Simulation summary

crystal, symmetry, case, functional, remark, result
ordered inverse spinel Zn2SnO4, P4_122, "F_O, at the 8d position surrounded by 3 Zn and 1 Sn atoms at 2.04 Å on average, taking μ from the elemental phases", HSE06 hybrid DFT, not checked against measurements, formation energy with the Fermi level at midgap -1.84 eV; equilibrium charge state for a mid-gap Fermi level 1 e; E_form at the VBM (q = +1) -3.50 eV
β-Si3N4(0001) functionalized with NH2 at 6.0/nm² and NH at 6.0/nm², -, "band of the less bonded N-H stretch of hydrogen-bonded NH2 bonded to Hf and Si (one mode per cell) at the reacting site before the step N-HfCl3* + NH3 → N-HfCl2(NH2)* + HCl (earlier: HfCl4 binds at N-H and loses Cl as HCl), simulation cell of 1.5 nm²", GGA-PBEsol, not checked against measurements, IR band intensity per simulation cell (electric field along the surface normal) 0.0 km/mol
gas-phase dissociative electron attachment e⁻ + LaCl3(NHMe2) → LaCl3⁻ + HNMe2, -, -, CCSD(T)//ωB97X-D3(BJ), not checked against measurements, thermochemical reaction threshold ΔE(0 K) -0.02 eV
B diffusion along the (10-12)[1-210] symmetric tilt grain boundary in hcp Ru, -, -, r2SCAN meta-GGA, this method missed its lab check, "relative energy of substitutional B, referenced to the most stable B state there 0.38 eV; excess energy of B on an interstitial site over the most favorable B configuration there 0.00 eV"
amorphous In-Ga-Zn-O (In:Ga:Zn = 1:1:2), -, "O atom (neighbours Zn at 1.96 Å (which has 4 O), In at 2.03 Å (4 O), In at 2.07 Å (5 O)), non-defective cell, melt-quench realization 8, spectrum broadened by 1 eV, photon energies calibrated using the experimental ZnO peak", r2SCAN with half a core hole, not checked against measurements; a learned potential made the glass, oxygen K-edge photoabsorption cross section at peak 1 of 3 0.84 Mb; O K-edge XAS intensity at the top of peak 2 of 3 (as a cross section) 0.97 Mb; absolute height of the 3rd of 3 oxygen K-edge absorption peaks 0.43 Mb
tetragonal ordered In0.5Al0.5P, P-4m2, Zn_Al, r2SCAN meta-GGA, -, "net atomic charge of Zn from Bader analysis, defect charge state 0 0.69 e; net atomic charge of Zn from Bader analysis, defect charge state -1 0.69 e"
monoclinic HfO2, P21/c, "F on O's site next to In on Hf's site, charge -1, spin 1/2, on the O site with 3 Hf at a mean 2.08 Å, about C1 symmetry, nucleus: In with 6 O at 2.16 to 2.41 Å and 1 F at 2.28 Å, part of the defect and with the most spin", DD-PBE0 on HSE06 geometries, this charge is never the stable one; the isotropic part lacks core polarization, "Fermi contact hyperfine parameter a of ¹¹⁵In 12797 MHz; axial component of the ¹¹⁵In hyperfine tensor, (A∥ − a_iso)/2 12.2 MHz"
gas-phase dissociative ionization e⁻ + Se(NEt2)(OH) → Se(OH)⁺ + NEt2 + 2 e⁻, -, -, r2SCAN-D4//ωB97X-D3(BJ), not checked against measurements, thermochemical reaction threshold ΔE(0 K) 11.12 eV